Crystal; Case; Functional; Remark; Result
free-standing (101)-oriented anatase TiO2 film (I41/amd, 6 cation layers thick); 1 Si (on Ti) per 39 Å² 2×1 cell, clean faces, dopants in the first cation layer; one-shot HSE06 on r2SCAN+rVV10 orbitals and geometries; not checked against measurements; solution energy (taking up α-cristobalite and giving off rutile TiO2) 1.249 eV per Si
isolated slab with 6 metal-atom layers built from bulk P21/c Hf0.5Zr0.5O2 in the (-111) orientation; Hf and Zr in alternate planes, with 2 H2O taken up on each face, doped with 1 Si for Hf per 44 Å² cell, dopants in the outermost cation layer at the face with the higher vacuum level before doping; r2SCAN on r2SCAN+rVV10 geometries; "not checked against measurements; includes a lasting rearrangement of the host"; solution energy (taking up α-cristobalite and giving off monoclinic HfO2) 0.897 eV per Si
a free-standing (-111) film of 6 cation layers cut from monoclinic (P21/c) ZrO2; 2×1 cell, bare, doped with 1 Si for Zr per 89 Å² cell, dopants in the middle layers; LDA on r2SCAN+rVV10 geometries; not checked against measurements; "solution energy (taking up α-cristobalite and giving off monoclinic ZrO2) 2.080 eV per Si; magnitude of the change on doping in the vacuum-level step 0.17 eV"
unsupported (0001) film of hexagonal (P-3m1) La2O3, 6 cation layers thick; indexed on a 3.9 × 3.9 × 6.1 Å cell, 2×2 cell, bare, doped with 1 Si for La and 1 N for O per 53 Å² cell, dopants in the middle layers; PBEsol on r2SCAN+rVV10 geometries; not checked against measurements; "solution energy (taking up α-cristobalite and NH3 and giving off hexagonal La2O3 and H2O) 3.157 eV per Si; magnitude of the change on doping in the vacuum-level step 0.26 eV"